Compound & Symmetry & System & Method & Remark & Result \\
\hline
WMo2VSe8 & Pmm2 & neutral Se vacancy (next to 2 Mo and 1 V), 24-atom cell & rVV10 & - & mean density of states in a window of roughly ±0.4 eV centred on E_F 0.370 states/eV per atom; spin polarization near E_F -5.05 %; total spin magnetic moment of the cell 0.992 μB; largest atomic spin magnetic moment 0.669 μB \\
Zr2Cu2GeSiP2 & P-4m2, tetragonal & neutral antisite P on the Ge sublattice, 32-atom host supercell & MS-PBEl & - & mean density of states in a window of roughly ±0.4 eV centred on E_F 0.212 states/eV per atom \\
Cu4SnPb7 & P-43m, cubic & - & r²SCAN+SOC & doubtful & mean density of states in a window of roughly ±0.4 eV centred on E_F 0.525 states/eV per atom \\
MoSn3S4Te4 & Cm, monoclinic & Se atom occupying a Te lattice site (4-fold site), substitution level 1/8 & PBEsol & doubtful: the cells may differ in a second way, such as a distortion that only some of them made, so their differences needn't come from the stated change & mean density of states in a window of roughly ±0.4 eV centred on E_F 0.453 states/eV per atom \\
Ag2Zn7 & P-31m, trigonal & neutral interstitial H atom, 27-atom host supercell & LDA & - & mean density of states in a window of roughly ±0.4 eV centred on E_F 0.272 states/eV per atom \\
Ti3Pt3Ge2Si & P-62m, hexagonal & - & HSE06 & doubtful: the average over energy may be far from the value at the Fermi level itself, and can even change the other way & mean density of states in a window of roughly ±0.4 eV centred on E_F 0.398 states/eV per atom \\
Zr3Pd2Zn & P4mm, tetragonal & - & PBEsol & - & mean density of states in a window of roughly ±0.4 eV centred on E_F 0.803 states/eV per atom \\
Ge2S3Te & - & two-dimensional crystal & HSE06 & - & mean density of states in a window of roughly ±0.4 eV centred on E_F 0.166 states/eV per atom \\